Calculated properties

Within ωB97M-V//r2SCAN+rVV10, the reaction Al* + 3 F* + 3 Hdmae(g) → Al vacancy + Al(dmae)3(g) + 3 HF(g) (dmae = 2-dimethylaminoethoxide) at a top Al atom (originally bonded to 3 O and 3 F) on fluorine-passivated α-Al2O3(0001) with 15.3 fluorine atoms per nm² (simulation cell with a 1.37 nm² cross-section parallel to the surface) (remark: r2SCAN+rVV10 missed its lab check on which materials etch) is found to have an overall reaction energy per atom removed of 4.36 eV.

Within r2SCAN on HSE06 geometries, the (Sr_Hf–S_O) defect complex in m-hafnium(IV) oxide (charge -1, spin 1/2, on the O site with 3 Hf at a mean 2.08 Å, about C1 symmetry, nucleus: O with 3 Hf at 2.09 to 2.15 Å, 2.56 Å from the atom with the most spin) (remark: this charge is never the stable one; in a test radical the isotropic part was over 25% off the all-electron value) is found to have an isotropic ¹⁷O hyperfine coupling a of -11.8 MHz and an axial ¹⁷O hyperfine coupling b (A∥ = a + 2b) of -7.08 MHz.

the reaction Si3H8* → SiH3SiH2* + SiH3* on Co/Si-terminated CoSi(100) precovered with 2.6 acac per nm² (1.56 nm² cell, acac: acetylacetonate) was studied in harmonic transition-state theory on optB88-vdW//rev-vdW-DF2 (remark: the same calculation in rev-vdW-DF2 missed its lab check on clean surfaces' barriers), where its log10 of the backward rate constant in s⁻¹ (300 °C, per site at unit coverages) equals 6.9 and its log10 of the reaction probability per collision from the gas (300 °C, if the layer doesn't block it) equals -4.2.

Within HSE06+D3(BJ)//r2SCAN+rVV10, a 4-atom Sb cluster on the bare, p(2×2)-reconstructed Si(100) surface with buckled dimers (most stable configuration found, no reaction with the surface) (remark: the same calculation in r2SCAN+rVV10 missed its lab check; the intact adatom is only metastable) is found to have a binding energy per atom against isolated adatoms (positive if bound) of 0.64 eV.